DFT results

At the r2SCAN level, Al substituting for Ru at the Σ9 (221)[1-10] symmetric tilt grain boundary in CsCl-type RuAl (substituting for Ru 2.9 Å from the boundary plane, one antisite atom per 0.80 nm²) (remark: not checked against measurements) shows a segregation energy relative to a substitutional site in bulk RuAl (negative = favorable segregation) of -0.54 eV.